First-principles data

- Au1 K1 Li2 O2 (I4mm, No. 107), +1% uniaxial strain along [110]: PBE energy relative to the unstrained cell 0.375 meV/atom, uniaxial stress, positive in tension 0.797 GPa
- Mo3 Nb1 Ta1 (R3m, No. 160), +3.6% uniaxial strain along [1-100], other dimensions held: PET-OMat-S (machine-learned potential) energy relative to the unstrained cell 20.26 meV/atom, uniaxial stress, positive in tension 10.28 GPa
- Al3NSb2 (P3m1), -1.2% biaxial strain in the (0001) plane: PBEsol+D3(BJ) (remark: doubtful: it includes the strain energy of another functional's geometry) energy relative to the unstrained cell -7.344 meV/atom
- Ir5 Ru1 (C2/m, No. 12), -2.4% uniaxial strain along [001]: MACE-MPA-0 (machine-learned potential) energy relative to the unstrained cell 17.18 meV/atom, uniaxial stress, positive in tension -16.24 GPa